DFT results

SnClF in Pnma, no. 62 by HSE06+D3 -> net magnetic moment μ 0.00 Bohr magnetons per atom
palmierite-type Ba3Nb2O8 in R-3m by GGA-PBE -> net magnetic moment μ 0.00 Bohr magnetons per atom
KNaCaSn in P4/nmm, no. 129 by r2SCANh -> net magnetic moment μ 0.00 Bohr magnetons per atom
LuYF6 in P-3 by r²SCAN -> net magnetic moment μ 0.00 Bohr magnetons per atom
La$_2$MnRuGe$_2$ in P4/nmm, no. 129 by r²SCAN -> net magnetic moment μ 0.00 Bohr magnetons per atom
Cs$_2$BeAs$_2$ in C2/c, no. 15 by HSEsol -> net magnetic moment μ 0.00 Bohr magnetons per atom
Ag$_3$FeCl$_6$ in P$\bar{3}$1m, no. 162 by r2SCAN+rVV10 -> net magnetic moment μ 0.00 Bohr magnetons per atom
Cr$_2$V$_3$O$_6$ in C2, no. 5 by r2SCAN+U -> net magnetic moment μ 0.00 Bohr magnetons per atom